DFT results

Crystal	System	Theory	Remark	Result
a 4-atom Au cluster on α-cristobalite SiO2(101) with 4.9 single silanols per nm²	lowest form found, unreacted with the surface	rev-vdW-DF2	the same calculation in r2SCAN+rVV10 missed its lab check; may include a change of the surface itself	E_b/n relative to isolated adatoms (positive = attractive) 1.57 eV; energy to remove one atom from the cluster as an isolated adatom 2.54 eV; E_form per atom (vs. bulk metal) 1.43 eV; energy released per atom on forming the adsorbed cluster from free gas-phase atoms (positive if exothermic) 1.94 eV; E_2 + E_2 − E_N (adsorbed clusters, N the total number of atoms) 0.78 eV
Co_3/CH3–Si(111) (one CH3 on each top-layer Si atom)	most stable structure located, not reacted with the substrate	DFT (PBEsol)	the same calculation in r2SCAN+rVV10 missed its lab check; an atom lies within the surface; may include a change of the surface itself; includes the cost of raising sunken adatoms to the surface; the flat form isn't level	E_b/n relative to isolated adatoms (positive = attractive) 0.11 eV; energy to remove one atom from the cluster as an isolated adatom -0.24 eV
supported Ag_6 cluster on bare TiN(100)	most stable structure located, not reacted with the substrate	r2SCAN+rVV10	this method missed its lab check; a larger cell may hold a lower, longer shape	E_b/n relative to isolated adatoms (positive = attractive) 0.68 eV; energy to remove one atom from the cluster as an isolated adatom 1.03 eV; E_form per atom (vs. bulk metal) 0.92 eV; energy released per atom on forming the adsorbed cluster from free gas-phase atoms (positive if exothermic) 2.25 eV; E_4 + E_2 − E_N (adsorbed clusters, N the total number of atoms) 1.48 eV; E_3 + E_3 − E_N (adsorbed clusters, N the total number of atoms) 1.59 eV
Sn_4 on α-Al2O3(0001) with 15.3 μ-OH per nm² (hydroxylated surface)	most stable structure located, not reacted with the substrate	rev-vdW-DF2	the same calculation in r2SCAN+rVV10 missed its lab check; may include a change of the surface itself	E_b/n relative to isolated adatoms (positive = attractive) 1.37 eV; energy to remove one atom from the cluster as an isolated adatom 2.65 eV; E_2 + E_2 − E_N (adsorbed clusters, N the total number of atoms) 2.19 eV